Relaxed structures from a DFT study of these cases:
- a Ga dangling bond (backed by three N) with added F near the interface of HfO2 on GaN(0001)
- a Ga dangling bond (backed by three N) near the interface of HfO2 on GaN(0001)

They can include metastable forms and reference structures, such as a clean host or a free molecule. Learned potentials proposed many of the starting structures, and made any amorphous part.

A periodic cell (FGa75H4Hf36N75O73, charge +3, net moment 2 μB), relaxed in HSE06:
264
Lattice="11.4785 0 0 -0.4415 11.47 0 0.3635 -0.1144 23.3649" pbc="T T T"
N 0.715 1.559 0.033
N 8.911 2.662 0.041
N 10.29 7.956 0.044
N 6.758 0.445 0.098
N 5.787 3.409 0.117
N 1.043 10.266 0.095
N 2.636 3.985 0.189
N 8.009 5.65 0.192
N 4.92 6.414 0.152
N 1.938 7.116 0.176
N 7.046 8.659 0.206
N 4.222 9.376 0.221
N 3.709 0.995 0.308
Ga 10.809 2.885 0.268
N 9.371 11.006 0.324
N 11.057 4.789 0.71
Ga 9.777 6.245 0.704
Ga 0.606 8.454 0.677
Ga 8.851 9.149 0.696
Ga 2.842 10.61 0.734
Ga 8.509 0.912 0.793
Ga 7.541 3.826 0.792
Ga 4.414 4.606 0.768
Ga 1.43 5.36 0.778
Ga 5.886 10.103 0.837
Ga 5.425 1.65 0.865
Ga 2.322 2.214 0.894
Ga 3.621 7.664 0.925
Ga -0.274 11.397 0.946
Ga 6.649 6.901 0.954
N 10.972 2.517 2.41
Ga 11.071 5.046 2.692
N 9.668 6.283 2.721
N 0.538 8.37 2.705
N 8.896 9.216 2.714
N 2.773 10.675 2.747
N 8.493 0.823 2.775
N 5.426 1.557 2.804
N 2.371 2.24 2.833
N 7.519 3.883 2.771
N 4.438 4.608 2.763
N 1.438 5.361 2.814
N 5.859 9.995 2.796
N 6.666 6.895 2.858
N 3.611 7.653 2.853
N -0.307 11.327 2.854
N 10.403 3.324 3.198
Ga 6.734 0.27 3.431
Ga 3.698 0.957 3.418
Ga 5.756 3.364 3.409
Ga 2.706 4.061 3.423
Ga 8.007 5.642 3.436
Ga 4.902 6.363 3.449
Ga 1.842 7.133 3.421
Ga 10.229 7.988 3.372
Ga 7.16 8.697 3.407
Ga 4.101 9.437 3.409
Ga 1.05 10.082 3.413
Ga 9.342 10.963 3.408
Ga 0.759 1.518 3.501
Ga 8.644 2.556 3.543
N 6.713 0.239 5.375
N 3.622 0.99 5.368
N 0.53 1.75 5.388
N 5.817 3.312 5.365
N 2.712 4.053 5.384
N 8.028 5.594 5.392
N 4.921 6.357 5.396
N 1.828 7.124 5.388
N 10.24 7.906 5.356
N 7.156 8.656 5.371
N 4.07 9.415 5.369
N 0.983 10.151 5.376
N 9.349 10.951 5.368
N 8.854 2.526 5.457
F 11.105 4.831 5.595
Ga 5.391 1.51 5.994
Ga 2.314 2.261 6.024
Ga 4.509 4.574 6.017
Ga 6.669 6.897 6.03
Ga 3.619 7.657 6.026
Ga 8.896 9.187 6.038
Ga 5.825 9.922 6.018
Ga 2.748 10.674 6.014
Ga 11.12 11.394 6.024
Ga 8.447 0.701 6.064
Ga 10.618 2.84 6.087
Ga 7.551 3.831 6.068
Ga 1.592 5.395 6.104
Ga 9.641 6.274 6.105
Ga 0.515 8.392 6.05
N 5.401 1.489 7.922
N 2.29 2.261 7.946
N 4.495 4.569 7.948
N 11.549 -0.024 7.958
N 8.479 0.712 7.993
N 10.681 3.033 7.994
N 7.588 3.804 7.988
N 1.396 5.328 7.996
N 9.782 6.105 7.992
N 6.687 6.873 7.979
N 3.59 7.62 7.976
N 0.497 8.376 7.991
N 8.905 9.153 7.988
N 5.818 9.903 7.959
N 2.731 10.666 7.951
Ga 6.699 0.203 8.609
Ga 3.638 0.984 8.55
Ga 0.553 1.731 8.628
Ga 8.885 2.494 8.615
Ga 5.804 3.267 8.564
Ga 2.751 4.03 8.587
Ga 11.104 4.839 8.648
Ga 7.993 5.595 8.628
Ga 4.915 6.352 8.624
Ga 1.835 7.132 8.648
Ga 4.061 9.403 8.616
Ga 0.959 10.176 8.582
Ga 10.211 7.898 8.683
Ga 7.136 8.659 8.662
Ga 9.366 10.92 8.67
N 6.713 0.184 10.539
N 3.655 0.989 10.46
N 5.815 3.246 10.473
N 2.772 4.021 10.502
N 0.943 10.182 10.502
N 0.57 1.751 10.579
N 8.899 2.472 10.564
N 11.113 4.844 10.637
N 7.984 5.576 10.55
N 4.888 6.342 10.578
N 1.806 7.104 10.606
N 10.197 7.872 10.62
N 7.126 8.661 10.606
N 4.042 9.4 10.56
N 9.386 10.921 10.619
Ga 2.385 2.244 11.131
Ga 10.678 3.019 11.079
Ga 7.548 3.772 11.066
Ga 0.478 8.439 11.14
Ga 2.716 10.699 11.08
Ga 8.448 0.652 11.188
Ga 5.409 1.477 11.154
Ga 4.533 4.518 11.152
Ga 1.479 5.264 11.155
Ga 6.675 6.879 11.177
Ga 3.576 7.643 11.213
Ga 11.588 -0.043 11.264
Ga 9.708 6.11 11.303
Ga 5.78 9.926 11.286
Ga 8.884 9.146 11.367
O 5.404 1.245 12.945
O 10.595 2.79 12.921
O 7.5 3.645 12.918
H 8.863 9.245 12.919
O 2.49 11.002 12.854
O 2.518 2.325 13.006
O 4.809 4.206 12.969
O 2.082 5.259 12.952
O 6.406 6.845 13.009
O 0.638 8.61 13.003
O 0.334 0.046 13.129
O 8.31 0.597 13.107
O 9.239 6.237 13.058
O 3.397 7.844 13.089
O 5.657 9.901 13.14
Hf 0.695 1.902 13.946
Hf 8.818 2.456 13.895
Hf 1.533 7.024 13.902
Hf 3.949 0.787 14.114
Hf 6.455 5.059 14.12
Hf 5.138 7.992 14.2
Hf 1.233 10.173 14.338
Hf 3.363 4.337 14.366
O 4.708 6.008 14.641
Hf 6.891 11.028 14.619
O 11.419 5.971 14.656
O 8.893 4.107 15.024
Hf 9.405 6.208 14.993
O 6.82 8.972 14.98
O 1.47 3.402 15.102
O 3.101 10.428 15.133
O 1.886 0.806 15.169
O 10.461 1.825 15.343
O 4.02 2.479 15.406
O 2.4 5.901 15.436
O 5.598 0.358 15.522
O 1.435 8.271 15.487
O 7.763 1.734 15.561
O 7.408 6.299 15.606
O 5.964 4.081 15.82
O -0.131 10.181 15.814
O 8.561 10.707 15.873
O 4.273 8.336 16.125
O 9.692 7.941 16.227
Hf 0.67 4.894 16.267
Hf 10.686 0.178 16.663
Hf 6.032 2.188 16.695
Hf 7.826 8.81 16.672
O 9.929 5.271 16.792
Hf 4.221 10.347 16.811
Hf 2.55 2.086 16.88
Hf 9.294 3.121 16.871
Hf 2.946 7.095 17.024
O 6.266 10.166 17.116
O 2.415 4.174 17.231
Hf 0.005 8.588 17.166
Hf 6.588 5.46 17.442
O 4.542 5.822 17.361
O 0.706 6.531 17.472
O 0.872 1.279 17.638
O 7.489 3.454 17.602
O 11.271 3.617 17.562
O 3.535 0.402 17.657
O 6.853 7.505 17.936
O 2.05 8.848 17.89
O 9.786 1.437 18.017
O 4.215 2.675 18.209
O 10.666 10.233 18.191
O 6.123 0.92 18.352
Hf 10.339 5.648 18.733
O 8.233 9.557 18.654
Hf 3.655 4.611 18.802
O 8.372 5.805 18.772
O 4.454 9.853 18.826
O 2.939 6.603 19.149
O 10.499 7.644 19.073
Hf 6.424 10.551 19.137
Hf 11.504 2.341 19.178
O 5.731 4.742 19.237
O 1.749 3.404 19.543
Hf 4.329 0.983 19.606
O 9.999 3.754 19.584
Hf 7.914 7.58 19.733
Hf 2.887 8.945 19.712
Hf 9.674 10.524 19.926
O 8.373 0.177 20.4
O 11.413 0.677 20.362
O 6.49 8.923 20.443
O 2.474 10.752 20.369
O 5.756 -0.018 20.742
O 5.447 2.414 20.78
O 1.403 7.972 20.854
O 3.772 4.686 20.979
O 9.946 5.97 21.02
O 9.093 8.77 20.952
O 2.806 1.59 21.061
Hf 5.971 4.347 21.132
O 4.052 7.991 21.109
O 7.785 3.37 21.17
O 6.843 6.425 21.16
Hf 10.891 7.854 21.228
O 11.212 9.902 21.168
Hf 2.673 6.49 21.431
Hf 7.074 1.294 21.477
Hf 9.659 4.028 21.505
O 1.177 5.29 21.517
Hf 1.484 -0.03 21.564
O 11.407 3.026 21.581
Hf 1.99 3.424 21.559
Hf 5.805 8.038 22.054
H 8.121 5.812 22.599
H 4.055 0.996 22.66
H 9.814 10.911 22.677

A periodic cell (FGa75H4Hf36N75O73, charge +2, net moment 1 μB), relaxed in HSE06:
264
Lattice="11.4785 0 0 -0.4415 11.47 0 0.3635 -0.1144 23.3649" pbc="T T T"
N 10.29 7.952 0.04
N 6.729 0.46 0.058
N 8.96 2.686 0.111
N 5.786 3.446 0.12
N 1.027 10.312 0.068
N 0.626 1.708 0.179
N 2.645 4.009 0.21
N 8.02 5.665 0.219
N 4.915 6.443 0.17
N 1.936 7.147 0.172
N 7.037 8.67 0.195
N 4.205 9.407 0.201
N 3.678 1.041 0.322
N 9.364 11.009 0.274
Ga 8.488 0.899 0.748
Ga 0.598 8.483 0.672
Ga 8.85 9.154 0.679
Ga 2.832 10.65 0.73
Ga 5.408 1.683 0.848
Ga 10.737 2.94 0.815
Ga 7.545 3.841 0.803
Ga 4.415 4.632 0.784
N 11.077 4.825 0.83
Ga 1.451 5.39 0.807
Ga 9.782 6.257 0.76
Ga 5.872 10.112 0.827
Ga 3.615 7.7 0.93
Ga -0.293 11.45 0.923
Ga 2.299 2.261 0.954
Ga 6.658 6.909 0.959
N 8.431 0.749 2.708
N 9.68 6.349 2.74
N 0.546 8.415 2.7
N 8.885 9.229 2.691
N 2.764 10.715 2.739
N 5.404 1.581 2.789
N 7.606 3.864 2.774
N 4.472 4.617 2.776
Ga 11.156 5.187 2.809
N 1.54 5.465 2.804
N 5.847 9.998 2.781
N -0.337 11.352 2.821
N 2.293 2.288 2.877
N 10.634 2.663 2.894
N 6.686 6.892 2.862
N 3.646 7.7 2.852
Ga 6.699 0.275 3.418
Ga 3.656 1.01 3.417
Ga 8.748 2.464 3.447
Ga 5.809 3.374 3.405
Ga 2.716 4.102 3.441
Ga 8.047 5.644 3.445
Ga 4.916 6.382 3.449
Ga 1.884 7.213 3.434
Ga 10.232 8.046 3.381
Ga 7.158 8.706 3.399
Ga 4.098 9.48 3.41
Ga 1.035 10.137 3.405
Ga 9.322 10.969 3.384
Ga 0.632 1.567 3.505
N 10.814 3.669 3.817
N 9.348 10.969 5.347
N 6.711 0.249 5.361
N 3.637 1.016 5.364
N 0.572 1.694 5.415
N 8.835 2.503 5.382
N 5.829 3.333 5.357
N 2.718 4.085 5.397
N 8.049 5.616 5.395
N 4.93 6.381 5.397
N 1.862 7.18 5.396
N 10.243 7.965 5.361
N 7.158 8.674 5.365
N 4.078 9.45 5.367
N 0.991 10.17 5.368
F 11.187 5.141 5.74
Ga 10.652 2.93 5.837
Ga 8.453 0.723 6.037
Ga 5.402 1.529 5.981
Ga 2.315 2.276 6.011
Ga 7.584 3.829 6.023
Ga 4.522 4.592 6.01
Ga 6.681 6.91 6.024
Ga 3.64 7.694 6.027
Ga 0.526 8.422 6.049
Ga 8.894 9.221 6.032
Ga 5.832 9.944 6.012
Ga 2.749 10.704 6.006
Ga 11.119 11.403 6.024
Ga 1.63 5.454 6.122
Ga 9.648 6.334 6.117
N 5.407 1.506 7.913
N 2.304 2.283 7.938
N 10.694 3.082 7.861
N 4.513 4.587 7.944
N 2.736 10.687 7.947
N 11.548 -0.012 7.959
N 8.485 0.733 7.971
N 7.603 3.821 7.954
N 1.427 5.361 8.014
N 9.777 6.146 8.007
N 6.693 6.893 7.976
N 3.603 7.646 7.979
N 0.502 8.398 7.994
N 8.905 9.176 7.985
N 5.826 9.924 7.956
Ga 3.642 1.007 8.54
Ga 8.927 2.525 8.544
Ga 5.827 3.283 8.544
Ga 6.71 0.227 8.597
Ga 0.537 1.776 8.556
Ga 2.766 4.048 8.576
Ga 11.111 4.854 8.597
Ga 8 5.608 8.614
Ga 4.924 6.37 8.616
Ga 1.846 7.159 8.65
Ga 4.069 9.428 8.611
Ga 0.962 10.2 8.577
Ga 10.213 7.925 8.685
Ga 7.141 8.676 8.657
Ga 9.365 10.943 8.657
N 6.716 0.197 10.531
N 3.657 1.003 10.454
N 0.567 1.769 10.535
N 8.913 2.485 10.517
N 5.828 3.256 10.458
N 2.782 4.032 10.493
N 7.986 5.584 10.541
N 0.947 10.194 10.498
N 11.116 4.853 10.609
N 4.892 6.353 10.573
N 1.81 7.12 10.608
N 10.198 7.889 10.623
N 7.128 8.671 10.606
N 4.046 9.413 10.559
N 9.386 10.933 10.609
Ga 7.566 3.775 11.046
Ga 5.411 1.491 11.143
Ga 2.377 2.257 11.109
Ga 10.682 3.031 11.057
Ga 4.542 4.525 11.133
Ga 1.479 5.273 11.125
Ga 0.481 8.451 11.134
Ga 2.72 10.714 11.069
Ga 11.59 -0.022 11.232
Ga 8.454 0.673 11.164
Ga 6.68 6.885 11.17
Ga 3.58 7.654 11.207
Ga 9.714 6.116 11.284
Ga 5.785 9.939 11.283
Ga 8.886 9.163 11.364
O 2.489 10.998 12.846
O 5.391 1.246 12.935
O 10.589 2.772 12.904
O 7.512 3.633 12.906
O 4.804 4.187 12.95
O 2.065 5.241 12.936
H 8.858 9.258 12.918
O 2.502 2.336 12.995
O 9.259 6.219 13.049
O 6.407 6.826 13.004
O 0.636 8.596 12.998
O 0.335 0.042 13.105
O 8.306 0.588 13.093
O 3.394 7.83 13.086
O 5.655 9.897 13.139
Hf 0.687 1.887 13.936
Hf 8.818 2.437 13.894
Hf 1.522 7.001 13.893
Hf 3.95 0.766 14.111
Hf 6.438 5.034 14.107
Hf 5.134 7.97 14.192
Hf 3.339 4.306 14.332
Hf 1.229 10.156 14.322
O 4.699 5.981 14.628
Hf 6.897 11.013 14.614
O 11.418 5.943 14.663
O 8.903 4.071 15.037
Hf 9.401 6.167 14.985
O 6.822 8.948 14.966
O 1.461 3.374 15.116
O 3.093 10.399 15.122
O 1.881 0.787 15.157
O 10.463 1.803 15.343
O 4.012 2.459 15.395
O 2.395 5.864 15.42
O 5.588 0.328 15.515
O 7.752 1.692 15.546
O 1.428 8.247 15.47
O 7.402 6.261 15.591
O 5.969 4.046 15.807
O -0.128 10.154 15.802
O 8.565 10.68 15.872
O 4.266 8.298 16.111
O 9.689 7.908 16.207
Hf 0.664 4.873 16.284
Hf 10.706 0.157 16.669
Hf 6.02 2.154 16.685
Hf 7.829 8.779 16.654
O 9.928 5.248 16.8
Hf 4.204 10.306 16.803
Hf 2.538 2.069 16.874
Hf 9.297 3.085 16.895
Hf 2.95 7.04 17.019
Hf 0.007 8.543 17.142
O 6.254 10.131 17.099
O 2.402 4.151 17.248
Hf 6.57 5.415 17.434
O 4.538 5.774 17.362
O 0.736 6.517 17.454
O 3.527 0.371 17.649
O 0.872 1.263 17.643
O 7.479 3.406 17.593
O 11.271 3.619 17.618
O 6.846 7.463 17.909
O 2.054 8.806 17.871
O 9.784 1.401 18.009
O 4.218 2.642 18.191
O 10.653 10.173 18.171
O 6.106 0.878 18.349
O 8.216 9.505 18.642
Hf 3.645 4.562 18.835
Hf 10.293 5.57 18.764
O 8.338 5.753 18.789
O 4.439 9.782 18.806
O 10.48 7.568 19.075
Hf 6.401 10.499 19.118
Hf 11.502 2.333 19.229
O 5.733 4.692 19.238
O 2.946 6.565 19.152
Hf 4.305 0.954 19.594
O 1.811 3.373 19.575
O 9.91 3.67 19.57
Hf 7.877 7.539 19.721
Hf 2.874 8.871 19.7
Hf 9.665 10.449 19.91
O 11.399 0.585 20.313
O 2.427 10.694 20.317
O 8.354 0.108 20.383
O 6.465 8.88 20.428
O 5.715 -0.071 20.713
O 5.429 2.375 20.773
O 1.389 7.893 20.84
O 9.077 8.693 20.944
O 3.795 4.663 21.003
O 9.996 5.854 21.043
O 2.779 1.518 21.108
Hf 5.991 4.305 21.14
O 4.035 7.954 21.125
O 11.209 9.82 21.139
O 7.8 3.285 21.215
O 6.825 6.392 21.163
Hf 10.88 7.772 21.225
Hf 7.047 1.234 21.436
O 11.433 2.905 21.388
Hf 1.467 -0.101 21.522
Hf 9.723 3.895 21.547
Hf 2.677 6.437 21.461
Hf 1.939 3.357 21.623
O 1.177 5.233 21.614
Hf 5.792 8.018 22.066
H 8.179 5.798 22.61
H 9.811 10.912 22.628
H 3.986 1.054 22.676

A periodic cell (FGa75H4Hf36N75O73, charge +2, net moment 1 μB), relaxed in HSE06:
264
Lattice="11.4785 0 0 -0.4415 11.47 0 0.3635 -0.1144 23.3649" pbc="T T T"
N 10.287 7.965 0.042
N 6.76 0.461 0.085
N 0.683 1.632 0.079
N 8.949 2.69 0.086
N 5.78 3.435 0.113
N 1.043 10.284 0.078
N 2.627 4.001 0.207
N 8.003 5.672 0.204
N 4.913 6.434 0.16
N 1.929 7.118 0.186
N 7.042 8.673 0.199
N 4.218 9.389 0.216
N 3.708 1.012 0.308
N 9.371 11.022 0.306
Ga 10.783 2.894 0.646
N 11.036 4.812 0.75
Ga 9.766 6.265 0.735
Ga 0.602 8.466 0.677
Ga 8.851 9.165 0.691
Ga 2.842 10.628 0.733
Ga 8.509 0.926 0.791
Ga 7.536 3.848 0.792
Ga 4.404 4.624 0.774
Ga 1.412 5.366 0.819
Ga 5.884 10.115 0.834
Ga 5.425 1.671 0.857
Ga 2.325 2.23 0.919
Ga 3.612 7.68 0.931
Ga -0.272 11.418 0.935
Ga 6.649 6.915 0.958
N 10.987 2.588 2.623
N 9.651 6.34 2.723
N 0.543 8.378 2.7
N 8.89 9.247 2.705
N 2.782 10.687 2.742
N 8.512 0.861 2.765
N 5.44 1.573 2.794
N 2.392 2.244 2.845
N 7.526 3.909 2.76
N 4.436 4.622 2.767
Ga 11.029 5.06 2.767
N 1.425 5.377 2.83
N 5.866 10.021 2.791
N -0.296 11.304 2.832
N 6.659 6.917 2.86
N 3.612 7.671 2.856
Ga 6.755 0.299 3.428
Ga 3.712 0.97 3.419
Ga 5.766 3.38 3.405
Ga 2.694 4.071 3.426
Ga 8.009 5.666 3.435
Ga 1.843 7.143 3.425
Ga 10.228 8.027 3.371
Ga 7.163 8.718 3.404
Ga 4.11 9.455 3.408
Ga 1.059 10.086 3.411
Ga 9.352 10.991 3.398
Ga 0.76 1.503 3.492
Ga 8.706 2.616 3.523
Ga 4.899 6.376 3.45
N 10.495 3.445 3.57
N 6.713 0.239 5.37
N 3.641 0.995 5.368
N 0.576 1.697 5.387
N 5.808 3.326 5.361
N 2.708 4.064 5.388
N 8.031 5.608 5.39
N 4.922 6.369 5.397
N 1.841 7.144 5.391
N 10.24 7.938 5.356
N 7.158 8.668 5.369
N 4.077 9.426 5.367
N 0.994 10.15 5.373
N 9.351 10.965 5.36
N 8.794 2.508 5.452
F 11.14 5.005 5.641
Ga 10.632 2.894 5.826
Ga 5.402 1.519 5.989
Ga 2.321 2.261 6.014
Ga 4.504 4.583 6.013
Ga 6.671 6.907 6.026
Ga 3.623 7.672 6.024
Ga 0.52 8.402 6.048
Ga 8.897 9.208 6.033
Ga 5.827 9.933 6.015
Ga 2.753 10.684 6.009
Ga 11.127 11.395 6.021
Ga 8.446 0.709 6.058
Ga 7.547 3.839 6.057
Ga 1.6 5.417 6.107
Ga 9.64 6.305 6.104
N 5.404 1.498 7.92
N 2.3 2.27 7.938
N 10.688 3.058 7.864
N 4.5 4.578 7.946
N 2.734 10.675 7.949
N 11.549 -0.023 7.955
N 8.48 0.717 7.988
N 7.587 3.819 7.979
N 1.408 5.343 8
N 9.777 6.125 7.993
N 6.686 6.886 7.978
N 3.593 7.632 7.977
N 0.499 8.385 7.992
N 8.904 9.163 7.986
N 5.82 9.914 7.959
Ga 3.639 0.995 8.545
Ga 8.919 2.514 8.548
Ga 6.704 0.215 8.606
Ga 0.533 1.764 8.562
Ga 5.812 3.275 8.558
Ga 2.754 4.037 8.577
Ga 11.101 4.83 8.599
Ga 7.995 5.606 8.62
Ga 4.917 6.36 8.62
Ga 1.837 7.142 8.646
Ga 4.064 9.413 8.614
Ga 0.961 10.188 8.577
Ga 10.211 7.908 8.681
Ga 7.138 8.669 8.659
Ga 9.367 10.93 8.661
N 6.712 0.191 10.538
N 3.655 0.995 10.458
N 0.564 1.761 10.538
N 8.907 2.479 10.521
N 5.818 3.25 10.47
N 2.774 4.027 10.495
N 7.983 5.582 10.545
N 0.945 10.187 10.499
N 11.111 4.845 10.61
N 4.888 6.347 10.576
N 1.806 7.111 10.606
N 10.196 7.879 10.618
N 7.125 8.666 10.607
N 4.043 9.405 10.561
N 9.385 10.926 10.613
Ga 7.56 3.771 11.047
Ga 2.373 2.249 11.111
Ga 10.677 3.022 11.058
Ga 4.534 4.521 11.142
Ga 1.473 5.267 11.135
Ga 0.478 8.445 11.134
Ga 2.716 10.706 11.075
Ga 11.588 -0.029 11.239
Ga 8.452 0.667 11.167
Ga 5.407 1.484 11.152
Ga 6.676 6.882 11.173
Ga 3.576 7.647 11.211
Ga 9.712 6.11 11.289
Ga 5.781 9.933 11.286
Ga 8.885 9.154 11.364
O 5.394 1.243 12.944
O 10.589 2.777 12.905
O 7.509 3.639 12.907
O 2.069 5.25 12.942
H 8.862 9.248 12.917
O 2.49 10.996 12.852
O 2.502 2.329 12.994
O 4.802 4.194 12.959
O 6.407 6.834 13.007
O 0.635 8.602 12.998
O 0.335 0.048 13.11
O 8.307 0.594 13.096
O 9.256 6.225 13.051
O 3.395 7.836 13.089
O 5.653 9.897 13.141
Hf 0.688 1.897 13.939
Hf 8.817 2.446 13.895
Hf 1.526 7.013 13.898
Hf 3.945 0.775 14.117
Hf 6.444 5.042 14.112
Hf 5.137 7.981 14.198
Hf 1.225 10.164 14.329
Hf 3.348 4.322 14.35
O 4.703 5.993 14.634
Hf 6.893 11.028 14.618
O 11.418 5.957 14.663
O 8.896 4.087 15.032
Hf 9.401 6.184 14.988
O 6.82 8.963 14.976
O 1.461 3.391 15.109
O 3.088 10.414 15.133
O 1.877 0.798 15.164
O 10.46 1.819 15.346
O 4.009 2.468 15.399
O 2.397 5.885 15.427
O 5.586 0.339 15.523
O 7.748 1.706 15.545
O 1.425 8.262 15.477
O 7.403 6.274 15.594
O 5.963 4.061 15.811
O -0.135 10.168 15.806
O 8.561 10.7 15.876
O 4.266 8.315 16.119
O 9.689 7.924 16.215
Hf 0.667 4.885 16.28
Hf 10.706 0.176 16.674
Hf 6.022 2.17 16.692
Hf 7.83 8.803 16.663
O 9.929 5.26 16.797
Hf 4.206 10.322 16.813
Hf 2.541 2.079 16.884
Hf 9.3 3.106 16.89
Hf 2.948 7.06 17.029
O 6.253 10.145 17.113
O 2.412 4.166 17.238
Hf 0.005 8.563 17.152
Hf 6.576 5.437 17.437
O 4.541 5.796 17.364
O 0.727 6.527 17.462
O 0.869 1.277 17.642
O 7.483 3.429 17.593
O 11.275 3.629 17.607
O 3.528 0.387 17.659
O 6.85 7.485 17.916
O 2.056 8.825 17.883
O 9.784 1.424 18.015
O 4.226 2.658 18.193
O 10.659 10.199 18.178
O 6.119 0.897 18.352
O 8.223 9.533 18.649
Hf 3.651 4.58 18.829
Hf 10.309 5.605 18.757
O 8.351 5.781 18.782
O 4.441 9.823 18.825
O 10.492 7.604 19.073
Hf 6.411 10.525 19.13
Hf 11.501 2.352 19.226
O 5.735 4.716 19.239
O 2.944 6.577 19.154
Hf 4.321 0.965 19.603
O 1.805 3.384 19.556
O 9.934 3.713 19.577
Hf 7.889 7.561 19.726
Hf 2.875 8.903 19.716
Hf 9.675 10.481 19.92
O 11.417 0.613 20.318
O 8.37 0.14 20.395
O 6.471 8.901 20.434
O 2.447 10.717 20.353
O 5.742 -0.044 20.734
O 5.454 2.394 20.769
O 1.396 7.92 20.854
O 9.084 8.725 20.946
O 3.794 4.671 21
O 9.987 5.903 21.036
O 2.808 1.55 21.082
Hf 5.995 4.323 21.138
O 4.038 7.967 21.124
O 7.811 3.327 21.211
O 6.833 6.411 21.161
Hf 10.885 7.809 21.23
O 11.21 9.859 21.163
O 11.433 2.933 21.412
Hf 7.072 1.265 21.458
Hf 9.728 3.946 21.55
Hf 2.677 6.449 21.461
Hf 1.473 -0.058 21.551
Hf 1.956 3.374 21.602
O 1.178 5.247 21.563
Hf 5.795 8.029 22.064
H 8.147 5.811 22.599
H 4.039 1.014 22.66
H 9.805 10.937 22.659
